DFT results

free-standing (001) slab of monoclinic (P21/c) ZrO2 with 2 cation layers, H2O coverage of 2 per 27 Å² on each side | HSE06 on r²SCAN+rVV10 geometries (remark: not checked against measurements; the bare film is only metastable; sensitive to the arrangement of H) | change in ionisation energy from the bare film (from the bulk band edge, mean of both faces): -0.85 eV
slab model of the orthorhombic Pca21 Hf0.5Zr0.5O2 (011) surface (free-standing, 8 cation layers), Ps along c, interleaved Hf and Zr atomic layers, double-sided H2O adsorption, 4 per side per 37 Å² cell | r²SCAN+rVV10 (remark: not checked against measurements; the bare film is only metastable; some molecules are loosely bound and turn easily; sensitive to the arrangement of H) | change in ionisation energy from the bare film (from the bulk band edge, mean of both faces): -0.40 eV